DFT results

formula  space group  system  functional  result  expt.
PtCu2  Immm, #71  point defect Ni_Pt, 20% Ni substitution  DFT (PBE)  unit-cell parameter a 2.677 Å; lattice parameter b 3.673 Å; cell parameter along the c axis 7.891 Å; mean dopant–neighbour distance over the 12 closest atoms 2.597 Å; ΔV/V (per-atom volumes) -2.561 %  -
t-HfO2  -  point defect N_O, 25% N doping, -2% biaxial strain in the (001) plane  DFT (PBEsol)  unit-cell parameter a 3.481 Å; cell parameter along the c axis 5.190 Å; mean dopant–neighbour distance over the 2 closest atoms 2.170 Å; ΔV/V (per-atom volumes) 0.190 %  -
BaAl4  Immm, #71  -3% biaxial strain in the (100) plane  DFT (PBE)  unit-cell parameter a 4.443 Å; lattice parameter b 4.683 Å; cell parameter along the c axis 10.99 Å  -
Zn2Sn2P3As  C2  S substituting for P (site 2 of 2), under -1% of biaxial strain in the (010) plane ({100} on the underlying tetragonal axes), 8.33% S  DFT (PBEsol)  unit-cell parameter a 12.60 Å; lattice parameter b 5.769 Å; cell parameter along the c axis 5.624 Å; mean dopant–neighbour distance over the 4 closest atoms 2.508 Å; ΔV/V (per-atom volumes) 0.665 %  -
GaAl3As2SbP  Pm, #6  point defect Cd_Ga, substitution level 1/4  DFT (PBEsol)  unit-cell parameter a 7.103 Å; lattice parameter b 3.990 Å; cell parameter along the c axis 7.134 Å; mean dopant–neighbour distance over the 4 closest atoms 2.631 Å; ΔV/V (per-atom volumes) 0.696 %  -
α-MgH2  -  -  DFT (r2SCAN)  unit-cell parameter a 4.484 Å; cell parameter along the c axis 2.997 Å; crystal density 1.451 g cm⁻³; mean nearest-neighbor separation 1.932 Å; shortest interatomic contact 1.932 Å  a = 4.517, c = 3.021 Å, density 1.42 g/cm³ (β, rutile type, calculated from unit cell)
Mo  -  point defect W_Mo, 12.5% W substitution  DFT (PBEsol)  unit-cell parameter a 3.134 Å; mean dopant–neighbour distance over the 8 closest atoms 2.714 Å; ΔV/V (per-atom volumes) 0.293 %  -
CdZn3S4  P-43m  Al substituting for Zn, 1 in 12  DFT (PBE)  unit-cell parameter a 5.587 Å; mean dopant–neighbour distance over the 4 closest atoms 2.311 Å; ΔV/V (per-atom volumes) 1.587 %  -
zinc-blende Sn0.5Si0.5  -  point defect As_Sn, substitution level 1/16  DFT (PBEsol)  unit-cell parameter a 5.979 Å; mean dopant–neighbour distance over the 4 closest atoms 2.489 Å; ΔV/V (per-atom volumes) -0.680 %  -
wurtzite InSb  -  point defect Pb_In, 12.5% Pb substitution  DFT (PBE)  unit-cell parameter a 4.726 Å; cell parameter along the c axis 7.723 Å; mean dopant–neighbour distance over the 4 closest atoms 3.014 Å; ΔV/V (per-atom volumes) 2.304 %  -
GaIn3N4  P3m1  -  DFT (PBEsol)  unit-cell parameter a 3.442 Å; cell parameter along the c axis 11.22 Å  -
Ti4O5  I4/m, #87  point defect N_O (5-fold site), substitution level 1/20  DFT (r2SCAN)  unit-cell parameter a 6.598 Å; cell parameter along the c axis 4.139 Å; mean dopant–neighbour distance over the 5 closest atoms 2.032 Å; ΔV/V (per-atom volumes) -0.037 %  -